Calculated properties

2H-MoS2 [P63/mmc], Ta on Mo's site next to interstitial H, 2H polytype, at the measured lattice, charge 0, C2v symmetry, local vibrational mode: the 2nd highest of 4 by DFT-r2SCAN -> mode frequency (harmonic) 1531 cm^-1, harmonic frequency with the defect's H replaced by D 1087 cm^-1
Al3Nb [I4/mmm], interstitial O next to a vacancy of Al, vacancy on the 4d Al site, D022 structure by DFT-PBEsol (remark: not checked against measurements) -> E_f − E_f,min for O sites, Al-rich limit bounded by zero native defect formation energy 3.74 eV, E_f − E_f,min for O sites, Nb-rich limit bounded by zero native defect formation energy 0.88 eV, formation energy relative to the most stable O site, at the midpoint of the chemical potential range 1.69 eV
amorphous Ga-Zn oxide (Ga:Zn = 1:5), O atom (bonded to 1 Ga and 3 Zn at 1.91 to 2.04 Å), defect-free, quenched sample 4 by HSE06 on r2SCAN geometries (remark: such values missed their lab check; a learned potential made the glass) -> ¹⁷O NMR quadrupolar coupling parameter C_Q 1.52 MHz
Ru(acac)3(ads) → Ru(acac)2(ads) + acac(ads) on NH-precovered Ru(0001) (5.7 NH/nm²), 1.59 nm² cell, acac: acetylacetonate by harmonic transition-state theory on optB88-vdW//rev-vdW-DF2 (remark: the same calculation in rev-vdW-DF2 missed its lab check on clean surfaces' barriers; the barrier may be far too high, as the path may not begin at the reactant's lowest pose; any barrier to entering the layer is left out; DFT didn't follow the whole path; may be too fast, as any rise to the separated fragments isn't counted) -> log₁₀ of the reaction probability per gas-surface collision at 300 °C, without blocking by the layer 0.0
free sheet of graphene, one impact of a neutral 25 eV Ar atom, incident along the normal, on a line that passes 0.76 Å from C at the top and 0.86 Å from C at the top, slab at 0 K, depths below the host's highest atom, negative above it by r2SCAN molecular dynamics (remark: one trajectory, not a mean) -> Ek(projectile) at t = 74.2 fs 1.21 eV, Ek(projectile) at t = 99.3 fs 1.32 eV
2×1 reconstructed Si₀.₅Ge₀.₅(100) surface, each dimer atom bearing one H, with Cl substituted for H at a density of 6.5 per square nanometre, recoil ejection of SiCl from the surface, 7.543 eV center-of-mass recoil of SiCl along the outward normal, with its Si atom 2.03 Å below the highest atom and 3 Si-Ge bonds to the substrate, cell area 1.22 nm², T = 0 K, one trajectory by r2SCAN molecular dynamics -> atomic-sphere magnetic moment of the SiCl group at t = 12.48 fs 0.00 μ_B, atomic-sphere magnetic moment of the SiCl group at t = 24.47 fs 0.00 μ_B, atomic-sphere magnetic moment of the SiCl group at t = 38.27 fs 0.21 μ_B, atomic-sphere magnetic moment of the SiCl group at t = 59.07 fs 0.11 μ_B, atomic-sphere magnetic moment of the SiCl group at t = 79.01 fs 0.08 μ_B, atomic-sphere magnetic moment of the SiCl group at t = 101.24 fs 0.13 μ_B
SiO₂(101) surface (α-cristobalite) bearing 4.9 OH/nm² as single silanols, reaction O-SiH2(NMe2)* + O3 → O-SiH(NMe2)(OOOH)* (oxidant's insertion; following O-H* + SiH2(NMe2)2 → O-SiH2(NMe2)* + HNMe2; the grafted Si is bonded to one O of the surface), 1.63 nm² simulation cell by r2SCAN+rVV10 -> zero-point energy correction to the adsorption energy before reaction 0.06 eV, ΔE_ZPE of the product state, referenced to the separated reactants 0.19 eV
Ge at the coincidence interface of Cu(111) with Ta-terminated WC-type TaN(0001), one solute atom per 0.66 nm², matched at 4:3 surface cells, rotated by 30°, TaN strained by -0.6% and -0.6% by DFT-r2SCAN (remark: not checked against measurements; an idealized interface, with no sites tried inside the TaN) -> solute binding energy at the most stable site relative to a substitutional site in bulk Cu, negative if bound -0.44 eV
non-crystalline Ga-Zn oxide of metal composition Ga:Zn = 5:1, O atom (bonded to 3 Ga; 3.46 Å from the defect) at interstitial H (charge -1; as H on metal; nearest metals Ga at 1.6 Å, Ga at 2.7 Å, Ga at 3.2 Å, Ga at 3.2 Å and Zn at 3.4 Å) by HSE06 on r2SCAN geometries (remark: such values missed their lab check; a learned potential made the glass; usually not the lowest form at this charge; includes a lasting rearrangement of the glass; the sign means little, as η is near 1) -> ¹⁷O NMR quadrupolar coupling parameter C_Q -4.06 MHz
Ta replacing Si at the coincidence-lattice interface between Si-terminated CoSi₂(111) and N-terminated TaN(0001) in the WC structure, A = 0.86 nm² per solute, coincidence lattice of 7:12 surface meshes, azimuthal rotation 10.9°, TaN strained by -2.2% and -2.2% by DFT-r2SCAN (remark: not checked against measurements; an idealized interface, with no sites tried inside the TaN; a lower structure may exist; the clean interface may be only metastable; the conductor would break within itself first; the fracture surfaces are metastable) -> energy of segregation to the TaN free surface created by fracture, from a substitutional site in bulk CoSi₂ (negative if exothermic) -1.84 eV
Si(100)-(2×1):H with one H per dimer Si atom, one impact of a neutral 50 eV Ar atom, incident at 75° from the normal, on a line that passes 1.61 Å from H 1.4 Å above the top and 0.75 Å from H 1.4 Å above the top, slab at 0 K, at the moment of the greatest force on the projectile by PBEsol on r2SCAN geometries (remark: not checked against measurements; one trajectory, not a mean) -> potential energy referenced to the undisturbed surface and a distant projectile 7.48 eV
R3m InGaZnO₄ with W substituted for 6.25% of the Ga atoms (7.7×10²⁰ cm⁻³), Ga and Zn each in their own layers, supercell of neutral dopants, lattice constants from undoped r2SCAN, 3m dopant site, SOC not included by LAK on r2SCAN geometries (remark: not checked against measurements; another form is close in energy, and other methods may prefer it) -> Ē_d,maj − EV of the lowest W d level in the CB 2.24 eV, low-energy edge of the first majority-spin tungsten d level in the conduction band, referenced to the valence band top 2.24 eV, top of the lowest W d level in the majority-spin channel of the conduction band above the valence band maximum 2.24 eV, occupation of the lowest majority-spin W d state in the CB 100 %, W site-projected fraction of the lowest majority-channel W d-like CB state 71 %